DFT results

At the MACE-MPA-0+D3(BJ) (machine-learned potential) level, a Br-on-Te substitution in ordered GaTe0.25Se0.75 [Pmn21] (sublattice concentration 1/4) shows a substitution energy E_sub of -0.60 eV.

According to r2SCAN+SOC, a P-on-Te substitution in ZnNiCu2Te4 [I-42m] (sublattice concentration 1/16) (remark: doubtful: it includes the strain energy of another functional's geometry) has a substitution energy E_sub of 0.64 eV.

At the MACE-MPA-0 (machine-learned potential) level, a Sr-on-Ti substitution in hexagonal titanium diboride (sublattice concentration 1/8) shows a substitution energy E_sub of 6.95 eV.

According to HSE, Zn substituting for Ga in SrIn6Ga2 [P4/mmm] (1 in 8) has a substitution energy E_sub of 0.04 eV.

According to r²SCAN, a Ni-on-Co substitution in inverse Heusler CoFe2Ge (sublattice concentration 1/8) has a substitution energy E_sub of -0.22 eV.

According to GGA-PBEsol, a substitutional Cu dopant in hexagonal close-packed nickel (sublattice concentration 1/36) has a substitution energy E_sub of 0.16 eV.

At the TM level, a Li-on-Si substitution in hexagonal yttrium disilicide (sublattice concentration 1/16) (remark: doubtful: it includes the strain energy of another functional's geometry) shows a substitution energy E_sub of -0.81 eV.

At the LDA level, Cr substituting for V (6-fold site) in V3Mo3B4 [C2] (1 in 9) (remark: doubtful: it includes the strain energy of another functional's geometry) shows a substitution energy E_sub of 0.91 eV.

At the r²SCAN level, a S-on-Te substitution (site 2 of 7) in Pd3HfTe7Se [P3m1] (sublattice concentration 1/21) (remark: doubtful: it includes the strain energy of another functional's geometry) shows a substitution energy E_sub of 0.24 eV.

At the GGA-PBEsol level, a Hg-on-Na substitution in Be4NaAs3 [P4/mmm] (sublattice concentration 1/8) shows a substitution energy E_sub of 1.77 eV.

According to SevenNet-l3i5 (machine-learned potential), a Sc-on-Ta substitution in C14 Co2Ta (sublattice concentration 1/12) has a substitution energy E_sub of 0.05 eV.

According to GGA-PBEsol, an Ag-on-Ru substitution in Ru2LaBaGe2 [P4mm] (sublattice concentration 1/8) has a substitution energy E_sub of 0.85 eV.

At the GGA-PBEsol level, a Bi-on-Te substitution (10-fold site) in La2STe2 [Cmc21] (sublattice concentration 1/12) shows a substitution energy E_sub of 2.14 eV.

At the GGA-PBEsol level, a Re-on-Co substitution in γ′-Co3Ta (sublattice concentration 1/24) shows a substitution energy E_sub of 0.82 eV.

According to r²SCAN, I substituting for Te in GaSiTe4 [I-4] (1 in 20) has a substitution energy E_sub of -0.67 eV.

At the rev-vdW-DF2 level, a Bi-on-Ti substitution in delta′-dititanium nitride [I41/amd] (sublattice concentration 1/20) (remark: doubtful: it includes the strain energy of another functional's geometry) shows a substitution energy E_sub of 5.09 eV.

At the HSE level, a Br-on-Cl substitution in YCaO2Cl [C2/m] (sublattice concentration 1/6) shows a substitution energy E_sub of 0.40 eV.

According to GGA-PBEsol, In substituting for Pd in Co3Pt2Pd2Ni [P-4m2] (1 in 8) has a substitution energy E_sub of -0.10 eV.

According to GGA-PBEsol, an Ir-on-Ru substitution (6-fold site) in Ru7Sc4Ge6 [Im-3m] (sublattice concentration 1/14) has a substitution energy E_sub of -0.60 eV.

According to PET-OMAD-S (machine-learned potential), a Sb-on-Ge substitution (next to 2 Ge and 2 Sn) in Sn5Ge5Si2 [Pm] (sublattice concentration 1/10) has a substitution energy E_sub of 0.25 eV.

According to HSE, a Ga-on-C substitution in NaHCN2 [Pbcm] (sublattice concentration 1/8) has a substitution energy E_sub of 3.96 eV.

At the HSE level, a Sn-on-Mo substitution (site 2 of 2) in beta-magnesium molybdate (sublattice concentration 1/4) (remark: doubtful: it includes the strain energy of another functional's geometry) shows a substitution energy E_sub of 7.63 eV.

According to GGA-PBEsol, a Lu-on-Ru substitution in B2 ruthenium aluminide (sublattice concentration 1/16) has a substitution energy E_sub of 0.99 eV.

According to r2SCAN+SOC, N substituting for C (site 2 of 7) in TiHf5NbC7 [Cm] (1 in 21) (remark: doubtful: it includes the strain energy of another functional's geometry) has a substitution energy E_sub of -1.98 eV.